{"compound": "gas-phase reaction Hf(NMe2)2 → Hf(NMe2) + NMe2", "method": "r²SCAN-D4//PBE0-D3(BJ)", "remark": "not checked against measurements", "bond dissociation enthalpy at 298 K [kJ/mol]": 378.4}
{"compound": "gadolinium- and cerium-doped Pca2_1 Hf0.5Zr0.5O2 with the two dopants on 12.5% and 6.25% of the cation sites respectively and 3.12% of the O sites vacant for charge compensation", "system": "stress-free, one quasi-random Hf13Zr13Gd4Ce2O62 cell, uniform polarization reversal with oxygen crossing the cation planes, through Pbcm", "method": "r²SCAN+rVV10", "remark": "not checked against measurements; the polar phase is strongly distorted; a more distorted form of the stress-free polar phase is lower", "switching barrier [meV per formula unit]": 132.6, "energy of the reversed state relative to the start, with the dopants left in place [meV per formula unit]": 59.1, "spontaneous polarization (half the charge switched along c) [μC/cm²]": 75.5}
{"compound": "methyl-terminated amorphous SiO2 with residual OH (2.8 Si-CH3 and 1.4 OH per nm²), a model of SiOCH", "system": "reaction PhCOOH → C7H5O2* + H* (by O-H scission, opening one of the surface's Si-O bonds; PhCOOH = benzoic acid), 1.45 nm² cell, gas at 10 Pa", "method": "transition-state theory on rev-vdW-DF2//r²SCAN+rVV10", "remark": "this method missed its lab check on sticking probabilities; one patch of a glass that a learned potential made; the product can fall back, so it assumes a further step that takes 1 s; the slab may have a lower form; with estimated vibrations", "log10 of the net rate per site in s⁻¹, ignoring competing reactions (150 °C)": -15.5, "log10 of the net rate per site in s⁻¹, ignoring competing reactions (250 °C)": -15.3, "log10 of the net rate per site in s⁻¹, ignoring competing reactions (350 °C)": -15.2, "log10 of the net rate per site in s⁻¹, ignoring competing reactions (450 °C)": -15.1}
{"compound": "AlAs", "system": "aluminum–arsenic divacancy (V(Al)–V(As)), in its lowest form at each charge", "method": "DD-r²SCAN", "remark": "not checked against measurements", "relaxation volume (charge +1, Fermi level at the valence band top) [Å³]": 3.4, "relaxation volume (charge +1, Fermi level at the conduction band bottom) [Å³]": 0.5, "slope of the formation energy with tensile biaxial strain in the (001) plane (charge +1, Fermi level at the valence band top, minimum over orientations) [meV/%]": -53, "slope of the formation energy with tensile biaxial strain in the (001) plane (charge +1, Fermi level at the valence band top, maximum over orientations) [meV/%]": 0, "slope of the formation energy with tensile strain under uniaxial stress along [110] (charge +1, Fermi level at the valence band top, minimum over orientations) [meV/%]": -49, "slope of the formation energy with tensile strain under uniaxial stress along [110] (charge +1, Fermi level at the valence band top, maximum over orientations) [meV/%]": 6}
{"compound": "bare C54-TiSi2(001)", "system": "reaction C4H7O* → C3H7* + CO* at a full inhibitor layer of butanal (bound by butanal → C4H7O* + H*; 3.8 per nm²), 1.57 nm² cell", "method": "optB88-vdW//r²SCAN+rVV10", "remark": "r2SCAN+rVV10 missed its lab check on layers' densities and losses; the slab has a lower form", "activation barrier [eV]": 1.45}
{"compound": "GaN", "system": "As–As defect pair (As(N)–As(N)), charge 0, atom: Ga with 2 N at 1.91 Å and 2 As at 2.25 to 2.26 Å, 2.3 Å from the defect", "method": "r2SCAN", "Bader charge of Ga (ground state) [e]": 1.18, "change in the Bader charge of Ga (from the perfect crystal) [e]": -0.43}
{"compound": "the 180° domain wall on (110) in polar orthorhombic (Pca21) Hf0.5Zr0.5O2", "system": "with the tetragonal pattern kept and the polar layers in register, cations ordered in planes that alternate along b", "method": "r²SCAN+rVV10", "mean bond length of Hf (inside a domain) [Å]": 2.144, "mean bond length of Zr (inside a domain) [Å]": 2.160, "mean bond length of Hf (at the wall) [Å]": 2.171, "mean bond length of Zr (at the wall) [Å]": 2.186, "mean bond length of Hf (at the moving wall's transition state) [Å]": 2.190, "mean bond length of Zr (at the moving wall's transition state) [Å]": 2.202}
{"compound": "Si-N bond breaking by F⁻(aq) in SiCN modeled as a Si(CH3)(OH)2-NHSiH3 cluster", "system": "3 further explicit waters, etchant at 1 mol/L, associative path", "method": "LC-ωPBE-D3(BJ)/SMD//B3LYP-D4", "remark": "this method missed its lab check; in ωB97M-V/SMD it lies below a neighboring minimum, so is no barrier from that side", "Gibbs energy of the third transition state relative to the separated reactants (Si-N breaks and H transfer, 25 °C) [kJ/mol]": 74.9}
{"compound": "gaseous BI2", "system": "name: boron diiodide", "method": "ωB97M-V//ωB97X-D3(BJ)", "remark": "not checked against measurements", "vertical ionization energy [eV]": 7.79, "vertical electron affinity [eV]": 1.07, "adiabatic electron affinity [eV]": 1.96, "anion vertical detachment energy [eV]": 2.75}
{"compound": "peroxide defect formed by hole self-trapping (charge state +2) in low-density a-InGaZnO4 (5.53 g/cm³)", "system": "on atoms within a few Å of an O site at the top of the valence band, originally bonded to Ga at 1.82 Å, Zn at 2.03 Å, In at 2.05 Å", "method": "HSE06", "remark": "a learned potential made the glass; not checked against measurements, and a related check on crystals missed; one site in one model", "transition level below conduction band (+2/0) [eV]": 1.53, "transition level above valence band (+2/0) [eV]": 1.07}
{"compound": "surface reaction CHC(O)CHCC(C)CC* + O* ⟶ CCC(C)CCHC(C)O* + OH* on the Ru(10-11) slab", "method": "rev-vdW-DF2", "remark": "this method missed its lab check", "activation barrier from the separately adsorbed reactants [eV]": 1.71}
{"compound": "SnI⁺ formation from gas-phase SnFI (e⁻ + SnFI → SnI⁺ + F + 2e⁻)", "method": "B2GP-PLYP-D3(BJ)//ωB97X-D3(BJ)", "remark": "not checked against measurements", "thermochemical threshold energy at 0 K [eV]": 11.86}
{"compound": "Cr(001)/P4mm-BaTiO3(001)/Cr(001) junction in short circuit", "system": "16 cation planes thick, ending in TiO2 below and BaO above, bcc Cr strained to fit the film, single domain, polarized away from the top interface, planes counted from the interface that the polarization points away from", "method": "r²SCAN+rVV10", "remark": "not checked against measurements; an interface reacted", "density of states at the Fermi level in cation plane 1 [per eV per cation]": 0.039, "density of states at the Fermi level in cation plane 2 [per eV per cation]": 0.40, "density of states at the Fermi level in cation plane 3 [per eV per cation]": 0.0055, "density of states at the Fermi level in cation plane 4 [per eV per cation]": 0.53, "density of states at the Fermi level in cation plane 5 [per eV per cation]": 0.0053, "density of states at the Fermi level in cation plane 6 [per eV per cation]": 0.32}
{"compound": "CH3CNHCH3* → CH3CNHCH2* + H* step on the Ni-terminated δ-Ni2Si(100) slab (axes b < a < c)", "method": "harmonic transition-state theory on RPBE//rev-vdW-DF2", "log10 of the forward rate constant in s⁻¹ (200 °C)": 4.8, "log10 of the forward rate constant in s⁻¹ (300 °C)": 6.1, "log10 of the forward rate constant in s⁻¹ (400 °C)": 7.1, "log10 of the backward rate constant in s⁻¹ (300 °C, per site at unit coverages)": 8.2}
{"compound": "a free-standing (101) film of 8 cation layers cut from polar orthorhombic (Pca21) ZrO2", "system": "polar axis c, at +3% biaxial strain, bare", "method": "PBEsol on r²SCAN+rVV10 geometries", "remark": "not checked against measurements; includes the effect of the field from its faces' net charge; it may have no barrier to the lower form; only metastable", "excess energy per surface area (mean of both faces, relative to the equally strained crystal) [J/m²]": 1.512, "energy relative to the bulk monoclinic (P21/c) phase without strain [meV per cation]": 584.7}
{"compound": "aqueous oxidation of the Si-Si bond of Si(OSiH3)(SiH3)(OH)-SiH3 (a cluster model of silicon with oxygen) by HO2⁻", "system": "3 further explicit waters, etchant at 1 mol/L, multistep oxidation", "method": "LC-ωPBE-D3(BJ)/SMD//B3LYP-D4", "remark": "this method missed its lab check", "Gibbs energy barrier at 25 °C (largest rise from the reactants or any minimum reached first) [kJ/mol]": 52.6, "log10 of the Eyring rate per bond in s⁻¹ (25 °C, 1 mol/L of etchant)": 3.6}